Calculated properties

We ran G0W0@ωB97X-D3(BJ)//ωB97X-D3(BJ) on gaseous Co(acac)(C4H6) (name: (acetylacetonato)(butadiene)cobalt) (remark: not checked against measurements; spin-contaminated) and found that its IE of occupied level 43, numbered from the top with degenerate levels merged is 31.1 eV.